crystal	space group	functional	result
GdCoH$_6$	R$\bar{3}$m	r2SCAN meta-GGA	splitting between the top valence band and the next same-spin band 0.00 eV
RbTlO$_2$	R$\bar{3}$m	r2SCAN meta-GGA	in-plane (ab) electron effective mass 0.30 m_0; electron m* (∥ c) 0.37 m_0
In$_2$SiTe	I$\bar{4}$2d	HSE06 hybrid DFT	theoretical band gap E$_g$ 1.1 eV
RhPdP	Pnma	r2SCAN meta-GGA	interband ε$_2$ at 3 eV 16; interband ε$_2$ at 5 eV 9.4
Al2S3	R-3c	r2SCAN meta-GGA	average Al Bader charge 2.37 e; average S Bader charge -1.58 e
CaV$_3$O$_8$	C2/m	r²SCAN+U	m$_e$* along b 1.0 m_0; electron effective mass along a 1.6 m_0; electron m* (∥ c) 17 m_0
CrTa3Se8	P-6m2	r²SCAN+rVV10	magnetization 0.035 T; spin polarisation at the Fermi level -10 %
Fe$_4$CoGa	P4/mmm	r2SCAN meta-GGA	reflectivity (450 nm) 51 %; reflectivity (550 nm) 55 %; reflectivity (633 nm) 55 %; reflectivity (650 nm) 55 %